Calculated properties

formula  space group  case  method  remark  result
CsAlTe₃  P2₁/c  neutral antisite tellurium on the aluminum sublattice (TeAl), 40-atom host supercell, chemical potentials taken from the elemental phases  HSE06  doubtful: it includes the strain energy of another functional's geometry  formation enthalpy 3.42 eV
CaHfN2  R-3m  Cd substituting for Ca, 1 in 16  HSEsol  -  theoretical maximum gap around the Fermi energy 1.393 eV; theoretical gap between the highest occupied and lowest unoccupied levels 1.393 eV
SnSi₈C  Cm  neutral silicon monovacancy (VSi) (site 7 of 8), periodic cell with 30 atoms  PBEsol  -  N(E) within ~0.4 eV of EF 0.288 states/eV per atom
MgZn2-type Mg₂Eu  -  -  HSE06  -  total magnetic moment per atom 2.47 Bohr magnetons per atom
AlB2-type ScB₂  P6/mmm  scandium-site vanadium, 1/8 substitution  optB88-vdW  doubtful: it includes the strain energy of another functional's geometry  substitution energy 0.37 eV
Mg₄Bi₃  I4̄3d  neutral carbon in an interstitial position (Cᵢ), periodic cell with 28 atoms  HSE06  -  N(E) within ~0.4 eV of EF 0.188 states/eV per atom
MgGeSbAs  I2₁2₁2₁  -  r2SCAN  -  cell volume per atom 27.9 Å³/atom
SrScAgTe₃  Cmcm  -  r2SCAN  -  strong-absorption onset (α = 10 μm⁻¹) 1.795 eV; reflectivity R(λ = 589 nm) 35.11 %; optical constant n at 589 nm 3.698; k at 589 nm 0.851; optical constant n at 193 nm 1.653; k at 193 nm 2.015
CdZnGeSe4  I-4  Ga substituting for Zn, 1 in 5  HSE06  -  theoretical maximum gap around the Fermi energy 1.568 eV; theoretical gap between the highest occupied and lowest unoccupied levels 0.000 eV
Nb₂MoCu  P4/mmm  molybdenum-site tungsten (WMo), 1/8 substitution  HSE12s  -  N(E) within ~0.4 eV of EF 0.631 states/eV per atom
AuCu8  I4/mmm  (100) surface, 11.6 Å film  r2SCAN+SOC  doubtful: it includes the strain energy of another functional's geometry  surface formation energy 1.70 J m-2
HfCo2Ga  Fm-3m  neutral Ga vacancy, 32-atom cell  PBEsol  -  N(E) within ~0.4 eV of EF 0.619 states/eV per atom; spin polarization P close to the Fermi level 23.57 %; cell spin magnetic moment 4.518 μ_B; highest spin magnetic moment among all atomic sites 0.363 μ_B